Computed values

* regular Si-Si bond with added H near the interface of Si4O5N2 on Si(001), distance from interface 1 into the Si: 1.0 Å: DFT-HSE06 (remark: one site in one model; the passivant doesn't stay bonded at the defect; not checked against measurements) H binding energy for a Fermi level at the top of the Si valence band, measured from interstitial H lying 5.5 Å into the Si (positive means bound) 0.97 eV, BE vs. interstitial H at depth 5.5 Å in Si (EF at Si midgap, positive = bound) 0.97 eV